crystal & case & functional & remark & nuclear quadrupole interaction constant C_Q(¹¹⁵In) [MHz] \\
\hline
low-density amorphous InGaZnO$_{4}$ (5.24 g/cm³) & In atom (bonded to 6 O at 2.05 to 2.50 Å), melt-quench model no. 8, without defects & LAK on r2SCAN geometries & such values missed their lab check, which had only other elements; a learned potential made the glass & 315 \\